First-principles data

unsupported 6-cation-layer (001) slab cleaved from ferroelectric o-ZrO2 (Pca21), polar axis c, 1×2 cell, with 2 × (OH⁻ added on the positive face and H⁺ added on the negative face), doped with 1 La for Zr and 1 F for O per 53 Å² cell, dopants in the outermost cation layer at the polarization's negative face; r2SCAN+rVV10 (remark: this method missed its lab check; includes a rearrangement of a face with the dopants in the middle); energy change on moving La from the middle of the film to the given site (negative if favorable): -1.674 eV per La